crystal  symmetry  case  functional  remark  result
Al2SeS  -  isolated sheet  LDA+SOC  -  calculated E_g (direct) 2.518 eV
tetragonal NaF5  I4_1/amd, #141  -  r²SCAN+D3(BJ)  doubtful: it includes the strain energy of another functional's geometry  formation energy -0.86 eV atom⁻¹
trigonal ZnBeSeTe  P3m1, #156  -  hybrid DFT (HSE06)  -  unit-cell parameter a 4.003 Å; c 19.73 Å; mass density 5.111 g/cc; average nearest-neighbor distance ⟨d_NN⟩ 2.400 Å
orthorhombic HRhS2  Pmn2_1, #31  +1.6% equibiaxial strain in (010), other strain components zero  HLE16  -  calculated energy gap 0.38 eV
rhombohedral Ag3Sn4  R-3m, #166  -  PET-OMAD-S (machine-learned potential)  without LO-TO splitting  highest-frequency Γ mode without LO–TO splitting 155 cm-1
FePt2Zn  P4/mmm  -  DFT-PBEsol  -  V/N 13.7 Å3/atom
tetragonal NiPdAuZn3  I4/mmm, #139  biaxial ε_∥ = +1.5%, (110) plane  PET-OMAD-S (machine-learned potential)  -  V/N 13.6 Å3/atom
rhombohedral Cd5Zn2Te7  R3m, #160  -  DFT (LDA)  -  calculated energy gap 0.44 eV